Calculated properties

DD-r2SCAN predicts that the Al$_{Si}$–Sn$_{Si}$ complex in Si (silicon) (net spin 1 μB at charge 0 and 0 μB at charge -1) (remark: the pair isn't bound at some charges; the carrier changes its orbital on the way; from an extrapolated curve; such barriers missed their lab check, and real ones can be far lower) has an electron capture barrier E$_b$ (classical, CCD, initial charge state q = 0) of 0.90 eV, a Marcus barrier height for electron trapping at the defect with charge 0 of 1.46 eV and a non-radiative hole-capture barrier by Marcus theory, starting from charge state -1 of 0.02 eV. DFT (LDA) predicts that monoclinic (P21/c) HfO2 with Y on 6.25% of the cation sites and V on 6.25% of the cation sites (stress-free, one quasi-random Hf28Y2V2O64 cell) (remark: not checked against measurements) has a smallest pseudocubic lattice constant of 5.040 Å, a median of the three pseudocubic lattice parameters of 5.135 Å and a largest of the three pseudocubic cell lengths of 5.227 Å. optB88-vdW on rev-vdW-DF2 geometries gives an ordered monolayer of the thiol C10H5F17S (R-SH → RS* + ½ H2, R = 1H,1H,2H,2H-perfluorodecyl) on adsorbate-free θ-phase TaN(0001) with Ta as the top layer (3.36 molecules per nm², 1 per cell) (remark: not checked against measurements; the uncoated surface has a lower, rebuilt form) a reaction energy per molecule relative to the uncoated surface and gas-phase molecules (negative = favorable) of -3.99 eV. HSE06-D3(BJ)//r2SCAN+rVV10 gives the reaction LaCl3(CO)2* + 3 H* (on O) → La vacancy holding 3 H + LaCl3(CO)2(g) at a top La atom (originally bonded to 6 O) on bare hexagonal La2O3(0001) (1.20 nm² cell) (remark: not checked against measurements; a state may be metastable; the last uptake includes an O atom's return to its site) a ΔE$_{des}$ of the etch product of 4.93 eV. hybrid DFT (HSE06) predicts that Be on Ga's site next to a vacancy of N in wurtzite GaN in P63mc (charge +1, spin 1/2, about C3v symmetry, nucleus: N with 4 Ga at 1.91 to 1.97 Å, 1.91 Å from the atom with the most spin, mean of 3 alike) (remark: this charge is never the stable one) has a ¹⁴N Fermi contact hyperfine constant of 7.45 MHz, a ¹⁴N anisotropic hyperfine constant b (A∥ = a + 2b) of 2.00 MHz, a ¹⁴N NQCC of 0.60 MHz, a quadrupole asymmetry parameter of 0.47, an integrated spin magnetization in the atom's Voronoi volume of 0.039 electrons and a PAW-sphere s spin population of the atom of 0.003 electrons. LC-ωPBE-D3(BJ)/SMD//B3LYP-D4 gives Si-C scission of SiF$_3$-C$_6$H$_5$ by F⁻ in water, modelling a low-k film before or after plasma exposure (3 further explicit waters, etchant at 1 mol/L, associative path) (remark: this method missed its lab check) a relative free energy ΔG of the adduct IM1 at 25 °C (separated reactants taken as zero) of -13.9 kJ mol⁻¹, a ΔG‡(TS2) with respect to the separated reactants for Si–O bond formation at 25 °C of 10.1 kJ mol⁻¹, a relative free energy at 25 °C of the adduct formed as the second intermediate, with the sum of the isolated reactants set to zero of 2.7 kJ mol⁻¹, a ΔG$_{TS3}$ (relative to separated reactants, Si-C breaking, H transfer, T = 25 °C) of 105.5 kJ mol⁻¹ and a Gibbs free energy of the product complex relative to the separated reactants at 25 °C of -108.6 kJ mol⁻¹. r2SCAN+rVV10 gives CoCp2 adsorbed on bare TiN(111), ending in Ti (coverage 1.08 per nm², intact) (remark: partly dissociated, with a bond stretched by over 18%; may include a change of the slab's magnetic state; the slab's magnetism is unchecked; the slab's magnetism is probably much exaggerated) a total Bader charge summed over the adsorbate atoms, net of nuclear charge of -3.96 e, a work function change upon adsorption of -1.07 eV and an adsorbate spin magnetic moment from Hirshfeld partitioning (absolute value) of 0.05 μ_B. PBEsol ΔSCF on r2SCAN geometries gives an O atom (bonded to 4 Hf at 2.11 to 2.37 Å; 3.7 Å from the defect's centre; 4.3 Å into the monoclinic HfO2(001) from the electrode's outer plane) at H on O's site (1.6 Å into the monoclinic HfO2(001) from the electrode's outer plane) in a stack of Ti$_3$AlC(001)/m-HfO$_2$(001)/Ti$_3$AlC(001) stack (remark: atoms' shifts narrowly missed their lab check; one small model of the interface; the stack's own moments are left out; the oxide's binding energies are probably too high) an O 1s CEBE (zero at E$_F$, scale calibrated to one measured line) of 531.75 eV. PBEsol ΔSCF on r2SCAN+rVV10 geometries gives a C atom (in C2H5Al; bonded to 2 H and Al, and to 2 Ta of the surface) of reacted AlMe2Cl (split into C2H5Al (on Ta), H (on Ta) and Cl (on Ta)) on adsorbate-free Ta (110) facet (coverage 0.81 per nm²) (remark: its lab check passed, but had no case like this; other products may be lower) a BE(C 1s) relative to the Fermi edge with single-line experimental calibration of 283.38 eV. rev-vdW-DF2 on r2SCAN+rVV10 geometries gives one N2 molecule in vitreous Hf$_2$Si$_2$O$_5$N$_2$ (at one cell's bottleneck, in a ring of 2 Hf, 4 Si, 2 N and 4 O atoms, centred 1.79 Å from the nearest atom of the undisturbed glass, closest contact N to O 2.28 Å) (remark: not checked against measurements; a learned potential made the glass; for the intact gas, which may also react with the glass) an energy barrier for permeation from the gas phase to the highest saddle point on the most favourable path through the glass of 2.81 eV and an E$_a$ for diffusion (highest transition state on the easiest route through the glass vs. the most stable site) of 2.63 eV. rev-vdW-DF2 gives the reaction TiCpCl2* → TiCl2* + (Cp)* on Si/Ti-terminated Ti5Si3(0001) (remark: the program warned about an electronic state) a r(Ti···C) of the scissile bond in the transition structure of 2.71 Å, a magnitude of the imaginary frequency at the transition state in the rigid-slab approximation of 27 cm⁻¹, a Q$_{ads}$^TS (Bader, net) of -1.26 e and a ΔZPE‡ (forward) of -0.05 eV. hybrid DFT (HSE06) predicts that an In dangling bond (backed by two P and one O) with Si in place of the In near the interface of Al2O3 on In-terminated InP(001) (0.3 Å into the InP from interface 2, the lower cation-terminated (001) face of InP against Al2O3) (remark: one site in one model) has a spin-only total magnetic moment of the supercell, charge state -1 of 1 μ_B, a shortest bond distance from the Si atom, to a neighbouring P, charge state -1 of 2.327 Å, a partial charge of the silicon atom from intrinsic atomic orbitals, charge state -1 of 0.09 e and a highest Hirshfeld atomic spin density, on Si, q = -1 of 0.54 μ_B. DFT-PBEsol predicts that a Ni$_{i}$ center in orthorhombic Si$_2$N$_2$O (disilicon dinitride oxide) in Cmc2$_1$ (in the lowest form on its migration path) (remark: a rival form or path lies close; the supercell may bias an open shell's anisotropy; not checked against measurements) has a min eig(P$_{ij}$), elastic dipole tensor, q = +1, E$_F$ − E$_{VBM}$ = 0 (positive for expansion) of -5.7 eV, a middle principal elastic dipole moment at charge +1, Fermi level at VBM (sign convention: positive expands the crystal) of -5.2 eV and a maximum eigenvalue of the elastic dipole tensor P$_{ij}$ for q = +1 and E$_F$ = E$_{VBM}$ (positive = expansive) of -1.4 eV. DFT-PBEsol gives In migration by the vacancy mechanism in Au in Fm-3m (path: the lowest for long-range travel, on Au's site, paired with a vacancy of Au) (remark: a rival form or path lies close; this method missed its lab check) an activation energy for migration under hydrostatic strain, volume change -1.5% of 0.687 eV, an activation energy for migration under hydrostatic strain, volume change +1.5% of 0.594 eV, a migration energy at -2% biaxial strain in the (111) plane for the most favorable orientation of 0.692 eV, a migration energy at +2% biaxial strain in the (111) plane for the most favorable orientation of 0.600 eV, a minimum hopping barrier among orientations at ε = -1% under uniaxial stress σ ∥ [100] of 0.617 eV and a minimum hopping barrier among orientations at ε = +1% under uniaxial stress σ ∥ [100] of 0.590 eV. r2SCAN+rVV10 gives the band of the C-C stretch of CH bonded to two C and Hf (the lower in wavenumber of 2 such; one mode per cell) at the reacting site after the step O-Hf(C5H5)(NMe2)2* → O-HfH(C5H5)(NMe2)* + MeN=CH2 (earlier: HfCp(NMe2)3 binds at O-H and loses NMe2 as HNMe2) on hydroxylated α-cristobalite SiO$_2$(101) (single silanols, 4.9 OH/nm²) (1.6 nm² cell) (remark: not checked against measurements; the product may have lower forms) an absolute IR intensity A per cell (E-field perpendicular to the surface) of 0.3 km/mol. ωB97X-D3(BJ) predicts that the gas-phase reaction Hf(MeCp)2(CH3)2 + Si(OH)(CH3)(OSiH3)2 → Hf(OSi(CH3)(OSiH3)2)(MeCp)2(CH3) + CH4 (second reactant: a molecular model of a silanol beside a methyl; surface modeled: a low-k organosilicate) has an entropy of reaction at 298 K and 1 bar of -73.0 J/(mol K) and a zero-point energy correction to the reaction enthalpy of 3.4 kJ mol⁻¹. r2SCAN on r2SCAN+rVV10 geometries gives a surface O atom (bonded to H and In, and to Sn of the adsorbate; donating an H bond to O; 0.2 Å above the adsorbate-free surface's top heavy atom) beside the adsorbed product of the step O-Sn(OMe)3* + H2O → O-Sn(OH)(OMe)2* + MeOH (earlier: Sn(OMe)4 monomer binds at O-H and loses OMe as MeOH) on amorphous InGaZnO$_4$ surface at a coverage of 6.9 OH per nm² (coverage 0.86 per nm²) (remark: one small patch, and a learned potential made the glass; the surface is metastable, as it has a lower form; the product may have lower forms) a Bader charge on O in the ground state of -1.29 e and a Bader charge on O in the core-hole state, including the charge of the hole of -0.80 e. r2SCAN on HSE06 geometries predicts that vanadium at the Ge position in rutile germania in P4$_2$/mnm (charge -1, spin 1, about D2h symmetry, nucleus: O with 2 Ge at 1.84 to 1.85 Å and 1 V at 1.97 Å, 1.97 Å from the atom with the most spin, mean of 4 alike) has an integrated spin magnetization in the atom's Voronoi volume of 0.028 electrons. DFT (r2SCAN) predicts that F_O in amorphous Ga-Zn oxide (Ga:Zn = 1:2) (remark: a learned potential made the glass; not checked against measurements; a lower hop is often missed; one hop doesn't show how mobile it is; the sites that gave a value needn't be typical) has a spread (standard deviation) across sites of the lowest one-hop diffusion barrier of F, charge +1 of 0.40 eV. r2SCAN+rVV10 predicts that a bilayer of H-WSTe (Te-W-S from the bottom) on H-WSTe (S-W-Te from the bottom) in AbA BcB stacking (sites lettered from the bottom, anions in capitals) (remark: not checked against measurements) has a net number of electrons transferred per unit area from the lower layer to the upper layer of 0.36 ×10¹² cm⁻². ωB97X-D3(BJ) gives the reactant complex of the gas-phase protolysis MoCp2Cl2 + HI → MoCp2ClI + HCl (singlet) a separation of the hydrogen and chlorine atoms between which the reaction forms a bond of 2.06 Å and a H-Cl Mayer bond order (bond formed by the reaction) of 0.14. hybrid DFT (HSE06) gives a C$_{Si}$ center in alpha-silicon nitride (on the 6c site with 4 N neighbours at a mean 1.74 Å) a ZPL (h⁺ capture at q = -1) of 4.44 eV, a relaxation energy for hole capture in charge state -1 of 1.28 eV, an average phonon energy ⟨ħω⟩ for hole trapping at a defect of charge -1 of 78 meV, a lower-bound Huang-Rhys factor for capture of a hole by the defect with charge -1 of 16.3, a classical barrier for nonradiative hole capture in charge state -1 of 1.96 eV and a free-to-bound emission peak (radiative hole capture, initial q = -1) of 3.16 eV. HSE06 on r2SCAN geometries predicts that an O atom (bonded to 4 Zn; 3.18 Å from the defect) at an O vacancy (charge +2; the missing O was bonded to 1 In and 2 Zn; nearest metals Zn at 2.2 Å, In at 2.2 Å, Zn at 2.2 Å, Zn at 2.5 Å and Zn at 2.8 Å) in amorphous indium-zinc oxide (1:3 In:Zn) (remark: such values missed their lab check; a learned potential made the glass) has an oxygen-17 quadrupolar coupling C_Q of -1.59 MHz. LAK on r2SCAN geometries predicts that an O atom (bonded to 1 Ga and 3 Zn at 1.82 to 2.06 Å) in amorphous gallium-zinc oxide (1:1 Ga:Zn) (defect-free, quenched sample 8) (remark: such values missed their lab check; a learned potential made the glass) has an oxygen-17 quadrupolar coupling C_Q of -3.06 MHz. r2SCAN+rVV10 predicts that the band of the twist of NH2 bonded to two Hf (one mode per cell) at the reacting site after the step N-H* + MoO2Cl2 → N-MoO2Cl* + HCl on aminated monoclinic HfO2(001), with 3.8 bridging NH2 and 3.8 bridging OH per nm² (1.1 nm² cell) (remark: not checked against measurements; the product may have lower forms) has an absolute IR intensity A per cell (E-field perpendicular to the surface) of 0.4 km/mol. harmonic transition-state theory on optB88-vdW//rev-vdW-DF2 predicts that the reaction Mo(NH3)(PF3)4* → Mo(PF3)4* + NH3* on Mo/N-terminated β-Mo2N(001) (remark: the same calculation in rev-vdW-DF2 missed its lab check on barriers; the program warned about an electronic state; further bonds break past the saddle) has a log10(k$_{rev}$/s⁻¹) at 300 °C, per site at unit coverages of -4.7. r2SCAN on HSE06 geometries gives a Co$_{Zr}$ center in monoclinic zirconium dioxide (charge -1, spin 2, about C1 symmetry, nucleus: O with 1 Co at 2.11 Å and 3 Zr at 2.15 to 2.27 Å, 2.11 Å from the atom with the most spin) (remark: in a test radical the isotropic part was over 25% off the all-electron value) an isotropic ¹⁷O hyperfine constant A$_{iso}$ of -12.6 MHz and an anisotropic ¹⁷O hyperfine coupling constant b (A∥ = a + 2b) of -4.01 MHz. transition-state theory with Eckart tunneling on PBE0-D3(BJ)//ωB97X-D3(BJ) predicts that the gas-phase protolysis Pt(MeCp)(CH3)3 + CH3SH → Pt(CH3S)(CH3)3 + MeCpH (MeCpH: 1-methylcyclopentadiene) (remark: the same calculation in ωB97M-V missed its lab check on rates; part of the path wasn't followed, so the barrier may be higher) has a log₁₀[k$_∞$(100 °C)/(cm³ molec⁻¹ s⁻¹)] of -19.1, a log₁₀[k$_∞$(200 °C)/(cm³ molec⁻¹ s⁻¹)] of -18.0, a log₁₀[k$_∞$(300 °C)/(cm³ molec⁻¹ s⁻¹)] of -17.5 and a log₁₀[k$_∞$(400 °C)/(cm³ molec⁻¹ s⁻¹)] of -17.0. ωB97X-D3(BJ) gives the gas-phase ligand exchange MoOF4 + TiCl4 → MoOClF3 + TiCl3F an activation entropy on the singlet pathway, T = 298 K, p = 1 bar, separated-reactant reference of -157.1 J/(mol K) and a ZPE(TS) − ZPE(reactants), singlet path, reactants at infinite separation of 2.0 kJ mol⁻¹. HSE06 on r2SCAN geometries gives Zn2SnO4 (P4122) with Zr on 12.5% of the Sn sites (1.5×10²¹ cm⁻³) (periodic array of neutral dopants, at the undoped r2SCAN lattice, no spin-orbit coupling) (remark: not checked against measurements) an energy shift of the top of the valence band on doping, with the cores of the host atoms lined up of -0.006 eV, an unfolded spectral weight of the valence band maximum of 99 %, a Zr character of the VBM of 0.1 %, a conduction-band shift ΔE$_c$ relative to the undoped crystal, aligned at the host cores of 0.170 eV, a spectral weight P$_{Km}$(k) of the conduction band edge state of 94 % and a Zr contribution to the conduction band minimum of 0.7 %. PBE0-D3(BJ)//ωB97X-D3(BJ) predicts that the gas-phase protolysis Ru(acac)2(CO)2 + HCOOH → Ru(HCOO)(acac)(CO)2 + Hacac (Hacac: acetylacetone (enol), acac: acetylacetonate) (remark: the same calculation in ωB97M-V missed its lab check on transition metals' reaction enthalpies) has a ΔH$_{rxn}$ at 298 K of 33.7 kJ mol⁻¹. DLPNO-CCSD(T)/CBS//B3LYP-D4 plus ωB97M-V/SMD solvation predicts that the aqueous cleavage of the Si-Si bond of Si(OSiH3)(SiH3)(OH)-SiH3 (a cluster model of silicon with oxygen) by F⁻ (3 further explicit waters, etchant at 1 mol/L, an alternative to the lowest path found, associative path) (remark: this method missed its lab check; rough, as a constrained structure stands in for a saddle) has an overall free-energy barrier ΔG‡ (25 °C, largest climb from the reactants or any earlier minimum) of 53.0 kJ mol⁻¹.